We ran r2SCAN on an O vacancy with added 2 H near the interface of amorphous HfO2 on amorphous InGa3Zn2O8 (0.1 Å into the amorphous HfO2 from interface 2) (remark: one site in one model; shallow levels aren't counted; the passivant doesn't stay bonded at the defect; includes a wider rearrangement of the stack) and found that its lowest-formation-energy charge state across the whole amorphous InGa3Zn2O8 band gap is 4 e.

When oxygen vacancy near the a-Al2O3/a-InGa3Zn2O8 interface (d_int = 1.1 Å (in a-InGa3Zn2O8, from interface #1)) is calculated with r2SCAN (remark: one site in one model; shallow levels aren't counted; a lower structure may be missing), the lowest-formation-energy charge state across the whole amorphous InGa3Zn2O8 band gap is 2 e.